Computed values

| crystal | symmetry | system | theory | remark | result |
|---|---|---|---|---|---|
| X2-yttrium orthosilicate | - | valence-band holes | HSE06+SOC | - | highest power factor over relaxation time (900 K) 16 ×10¹⁰ W/(m K² s) |
| hafnium diphosphide | Pnma, orthorhombic | n-type conduction | r2SCAN+SOC | The undoped crystal's own electrons and holes change the coefficient by 10 μV/K or more up to 10²¹ per cm³ at 300 K, up to 10²¹ at 600 K and up to 10²¹ at 900 K, and the second set's often at heavier doping and lower temperature too. Those values, of which some even have their sign reversed, hang on the overlap, and on giving electrons and holes the same relaxation time. r2SCAN can close a real gap. HSE06 gives these bands no gap | highest power factor over relaxation time (300 K) 0.53 ×10¹⁰ W/(m K² s) |
| In2O7P2 | P2_1/c, monoclinic | valence-band holes | r2SCAN+SOC | The holes are so heavy that they may hop rather than move in bands, which the calculation assumes | highest power factor over relaxation time (900 K) 13 ×10¹⁰ W/(m K² s) |
| Al3GaO6 | R-3, rhombohedral | valence-band holes | HSE06+SOC | - | highest power factor over relaxation time (900 K) 43 ×10¹⁰ W/(m K² s) |
| tungsten diselenide | P6_3mc, hexagonal | n-type conduction | HSE06+SOC | - | highest power factor over relaxation time (with a coefficient of at least 100 microvolt per K, 300 K) 13 ×10¹⁰ W/(m K² s) |
| O15Sr5Ta4 | P-3c1, trigonal | n-type conduction | r2SCAN+SOC | - | highest power factor over relaxation time (with a coefficient of at least 100 microvolt per K, 300 K) 4.1 ×10¹⁰ W/(m K² s) |
| AgO6SbTe | P-31c, trigonal | valence-band holes | r2SCAN+SOC | The undoped crystal's own electrons and holes change the coefficient by 10 μV/K or more up to 10¹⁸ per cm³ at 600 K and up to 10²⁰ at 900 K, and the second set's often at heavier doping and lower temperature too. Those values, of which some even have their sign reversed, hang on the gap, and on giving electrons and holes the same relaxation time. r2SCAN usually makes a gap too narrow. HSE06 gives these bands a gap of 1.85 eV | highest power factor over relaxation time (600 K) 56 ×10¹⁰ W/(m K² s) |
| In4PbSr3 | Cmcm, orthorhombic | n-type conduction | HSE06+SOC | - | highest power factor over relaxation time (600 K) 2.5 ×10¹⁰ W/(m K² s); highest power factor over relaxation time (900 K) 3.1 ×10¹⁰ W/(m K² s) |
| Cs2H4Pd | P4_2/mnm, tetragonal | valence-band holes | HSE06+SOC | The holes are so heavy that they may hop rather than move in bands, which the calculation assumes | highest power factor over relaxation time (300 K) 12 ×10¹⁰ W/(m K² s); highest power factor over relaxation time (600 K) 15 ×10¹⁰ W/(m K² s); highest power factor over relaxation time (900 K) 17 ×10¹⁰ W/(m K² s) |
| Li2Nb4O11 | C2/c | electrons | r2SCAN+SOC | - | highest power factor over relaxation time (900 K) 26 ×10¹⁰ W/(m K² s) |
| S3SeW2 | P-6m2, hexagonal | n-type conduction | r2SCAN+SOC | The undoped crystal's own electrons and holes change the coefficient by 10 μV/K or more up to 10¹⁸ per cm³ at 900 K, and the second set's often at heavier doping and lower temperature too. Those values hang on the gap, and on giving electrons and holes the same relaxation time. r2SCAN usually makes a gap too narrow. HSE06 gives these bands a gap of 1.14 eV | highest power factor over relaxation time (300 K) 20 ×10¹⁰ W/(m K² s); highest power factor over relaxation time (600 K) 51 ×10¹⁰ W/(m K² s); highest power factor over relaxation time (900 K) 78 ×10¹⁰ W/(m K² s) |
| Ag2GeHgS2Se2 | Fmm2, orthorhombic | valence-band holes | HSE06+SOC | - | highest power factor over relaxation time (300 K) 18 ×10¹⁰ W/(m K² s); highest power factor over relaxation time (600 K) 43 ×10¹⁰ W/(m K² s); highest power factor over relaxation time (900 K) 62 ×10¹⁰ W/(m K² s) |
| Sr2Ti7O16 | R-3 | electrons | HSE06+SOC | The electrons are so heavy that they may hop rather than move in bands, which the calculation assumes | highest power factor over relaxation time (600 K) 28 ×10¹⁰ W/(m K² s); highest power factor over relaxation time (900 K) 29 ×10¹⁰ W/(m K² s) |
| Bi4GeS7 | Cm, monoclinic | n-type conduction | r2SCAN+SOC | The undoped crystal's own electrons and holes change the coefficient by 10 μV/K or more up to 10¹⁹ per cm³ at 600 K and up to 10¹⁹ at 900 K, and the second set's often at heavier doping and lower temperature too. Those values hang on the gap, and on giving electrons and holes the same relaxation time. r2SCAN usually makes a gap too narrow. HSE06 gives these bands a gap of 0.56 eV | highest power factor over relaxation time (with a coefficient of at least 100 microvolt per K, 600 K) 6.5 ×10¹⁰ W/(m K² s) |
| CsF2H4N | Pnma, orthorhombic | valence-band holes | r2SCAN+SOC | The holes are so heavy that they may hop rather than move in bands, which the calculation assumes | highest power factor over relaxation time (300 K) 6.7 ×10¹⁰ W/(m K² s); highest power factor over relaxation time (600 K) 8.8 ×10¹⁰ W/(m K² s); highest power factor over relaxation time (900 K) 8.5 ×10¹⁰ W/(m K² s) |
| anti-PbCl2-type cesium sulfide | - | valence-band holes | HSE06+SOC | - | highest power factor over relaxation time (600 K) 20 ×10¹⁰ W/(m K² s); highest power factor over relaxation time (900 K) 21 ×10¹⁰ W/(m K² s) |
| CaS3Sr2 | P-3m1, trigonal | valence-band holes | r2SCAN+SOC | - | highest power factor over relaxation time (600 K) 29 ×10¹⁰ W/(m K² s); highest power factor over relaxation time (900 K) 48 ×10¹⁰ W/(m K² s) |
| AgBSe2 | I-42d, tetragonal | n-type conduction | HSE06+SOC | - | highest power factor over relaxation time (with a coefficient of at least 100 microvolt per K, 300 K) 3.3 ×10¹⁰ W/(m K² s); highest power factor over relaxation time (with a coefficient of at least 100 microvolt per K, 600 K) 12 ×10¹⁰ W/(m K² s) |
| W3MoTe6Se2 | P3m1 | holes | r2SCAN+SOC | The undoped crystal's own electrons and holes change the coefficient by 10 μV/K or more up to 10¹⁹ per cm³ at 300 K, up to 10¹⁹ at 600 K and up to 10²⁰ at 900 K, and the second set's often at heavier doping and lower temperature too. Those values, of which some even have their sign reversed, hang on the gap, and on giving electrons and holes the same relaxation time. r2SCAN usually makes a gap too narrow. HSE06 gives these bands a gap of 0.30 eV | highest power factor over relaxation time (with a coefficient of at least 100 microvolt per K, 600 K) 5.6 ×10¹⁰ W/(m K² s) |
| Bi2O13P4 | C2/c, monoclinic | valence-band holes | r2SCAN+SOC | - | highest power factor over relaxation time (300 K) 8.7 ×10¹⁰ W/(m K² s); highest power factor over relaxation time (600 K) 12 ×10¹⁰ W/(m K² s); highest power factor over relaxation time (900 K) 13 ×10¹⁰ W/(m K² s) |
| FO4Sb3 | P2_1/c, monoclinic | valence-band holes | HSE06+SOC | - | highest power factor over relaxation time (300 K) 5.0 ×10¹⁰ W/(m K² s); highest power factor over relaxation time (600 K) 10 ×10¹⁰ W/(m K² s); highest power factor over relaxation time (900 K) 16 ×10¹⁰ W/(m K² s) |
| PZT 75/25 | Pm, monoclinic | valence-band holes | r2SCAN+SOC | - | highest power factor over relaxation time (with a coefficient of at least 100 microvolt per K, 300 K) 8.8 ×10¹⁰ W/(m K² s) |
| silver(III) oxide | Fdd2, orthorhombic | valence-band holes | HSE06+SOC | - | highest power factor over relaxation time (300 K) 10 ×10¹⁰ W/(m K² s); highest power factor over relaxation time (600 K) 21 ×10¹⁰ W/(m K² s); highest power factor over relaxation time (900 K) 23 ×10¹⁰ W/(m K² s) |
| P2Sr | P2_1/c, monoclinic | n-type conduction | HSE06+SOC | - | highest power factor over relaxation time (300 K) 5.5 ×10¹⁰ W/(m K² s) |
| orthorhombic cesium aluminum hydride | - | valence-band holes | r2SCAN+SOC | The holes are so heavy that they may hop rather than move in bands, which the calculation assumes | highest power factor over relaxation time (600 K) 19 ×10¹⁰ W/(m K² s) |
| Ba3Bi2S4Te2 | R-3m, rhombohedral | n-type conduction | HSE06+SOC | - | highest power factor over relaxation time (300 K) 2.4 ×10¹⁰ W/(m K² s); highest power factor over relaxation time (600 K) 4.5 ×10¹⁰ W/(m K² s); highest power factor over relaxation time (900 K) 7.9 ×10¹⁰ W/(m K² s) |
| C11H8Cl2N2OZn | C2/c | electrons | r2SCAN+SOC | The electrons are so heavy that they may hop rather than move in bands, which the calculation assumes | highest power factor over relaxation time (300 K) 4.1 ×10¹⁰ W/(m K² s); highest power factor over relaxation time (600 K) 4.2 ×10¹⁰ W/(m K² s); highest power factor over relaxation time (900 K) 3.5 ×10¹⁰ W/(m K² s) |
| AgCs2NbS4 | Fddd, orthorhombic | n-type conduction | HSE06+SOC | - | highest power factor over relaxation time (600 K) 16 ×10¹⁰ W/(m K² s); highest power factor over relaxation time (900 K) 17 ×10¹⁰ W/(m K² s) |
| CsTh2(PO4)3 | C2/c | holes | r2SCAN+SOC | - | highest power factor over relaxation time (300 K) 6.6 ×10¹⁰ W/(m K² s); highest power factor over relaxation time (600 K) 9.1 ×10¹⁰ W/(m K² s); highest power factor over relaxation time (900 K) 9.7 ×10¹⁰ W/(m K² s) |
| B3Ba4N6Na | Im-3m, cubic | n-type conduction | HSE06+SOC | - | highest power factor over relaxation time (600 K) 35 ×10¹⁰ W/(m K² s); highest power factor over relaxation time (900 K) 64 ×10¹⁰ W/(m K² s) |
| CsPS4Sn | Pnma, orthorhombic | valence-band holes | r2SCAN+SOC | - | highest power factor over relaxation time (300 K) 13 ×10¹⁰ W/(m K² s); highest power factor over relaxation time (600 K) 19 ×10¹⁰ W/(m K² s); highest power factor over relaxation time (900 K) 24 ×10¹⁰ W/(m K² s) |
| titanium(IV) carbonate | P2_1/c, monoclinic | valence-band holes | HSE06+SOC | - | highest power factor over relaxation time (900 K) 29 ×10¹⁰ W/(m K² s) |